| Crystal | Case | Theory | Remark | log10 of the reactive uptake coefficient at 300 °C, excluding site blocking by the layer |
|---|---|---|---|---|
| reaction Ru(acac)3* → Ru(CH3C(O)CHC(CH2)O)(acac)2* + H* on Ru(0001) precovered with 1.3 acac per nm² | 1.59 nm² cell, acac: acetylacetonate | harmonic transition-state theory on optB88-vdW//rev-vdW-DF2 | the same calculation in rev-vdW-DF2 missed its lab check on clean surfaces' barriers; any barrier to entering the layer is left out; may be too fast, as any rise to the separated fragments isn't counted | 0.0 |